First-principles data

[DFT-r2SCAN] Hf2TiZr6Ag3 (Cmmm): a-axis lattice constant = 4.454 angstrom, cell parameter along the b axis = 13.38 angstrom, lattice constant c = 8.439 angstrom, ρ = 8.424 g/cc, average nearest-neighbor distance = 3.045 angstrom, shortest Ti–neighbor distance in the first coordination shell = 3.088 angstrom
[LC-ωPBE] Ga5P4Sb (I-4m2, #119), on the lattice of In5P4Sb: computed minimum direct band gap = 4.727 eV